TaLaBa$_2$O$_6$ in R-3, cerium replacing lanthanum (Ce$_{\mathrm{La}}$), 1 in 4 by MVS => theoretical widest gap near the Fermi level 4.317 eV, theoretical gap between filled and empty levels 0.087 eV
Hg$_3$Cd$_4$S$_6$Se in P1, phosphorus replacing sulfur (P$_{\mathrm{S}}$) (site 6 of 6), 1 in 12 by r²SCAN+D3(BJ)-ATM => theoretical widest gap near the Fermi level 0.570 eV, theoretical gap between filled and empty levels 0.000 eV
Na2MnGeO4 in Pc by DD-RSH-CAM => theoretical widest gap near the Fermi level 5.368 eV, theoretical gap between filled and empty levels 5.368 eV, largest spin moment on one atom 4.377 μB
RaAg2SnS4 in I222, neutral Sn-on-S antisite, 32-atom cell by r²SCANh (remark: doubtful) => theoretical widest gap near the Fermi level 0.581 eV
Sr$_2$CN$_2$ClBr in Cm, gallium replacing carbon (Ga$_{\mathrm{C}}$), 12.5% Ga by DFT (PBEsol) => theoretical widest gap near the Fermi level 3.400 eV, theoretical gap between filled and empty levels 0.217 eV
Sn2Ge5Si9 in P1, Sb substituting for Sn (next to 2 Ge and 2 Si), 1 in 4 by WC => theoretical widest gap near the Fermi level 0.280 eV, theoretical gap between filled and empty levels 0.000 eV
ZrS$_2$ in C2/m, neutral sulfur on the zirconium site (S$_{\mathrm{Zr}}$) (site 2 of 2), 36-atom cell by hybrid DFT (HSE06) => theoretical widest gap near the Fermi level 1.836 eV, theoretical gap between filled and empty levels 1.836 eV; vs experiment: undoped ZrS2 (phase not stated): band gap 1.68 eV (single crystal, 298 K, indirect, E perpendicular to c, optical transmission)
Zn$_3$Cd$_4$S$_6$Se in R3m, neutral native cadmium interstitial (Cd$_{\mathrm{i}}$), 42-atom cell by hybrid DFT (HSE06) => theoretical widest gap near the Fermi level 1.658 eV, theoretical gap between filled and empty levels 1.658 eV